DFT results

compound	symmetry	case	theory	lowest optical phonon at the zone centre (negative if imaginary) [cm⁻¹]
cubic MoNiAl2	Fm-3m	biaxial ε∥ = +3%, (001) plane	MACE-MPA-0 (machine-learned potential)	133.6